HSE06 predicts that Zn5S3SeTe (space group R3m) (remark: doubtful: it includes the strain energy of another functional's geometry) has a formation enthalpy of -0.81 eV per atom.
r2SCAN gives In2Al5Sb7 (space group R3m) (remark: without LO-TO splitting) a maximum zone-center phonon frequency (no LO-TO splitting) of 327 1/cm.
vdW-DF3-opt2 gives InSiS3 (space group P-31m) (-0.5% biaxial strain in the (0001) plane) a cell volume per atom of 21.5 Å3/atom.
PBE0 predicts that YInSe3 (space group P3m1) has a calculated Eg of 2.15 eV.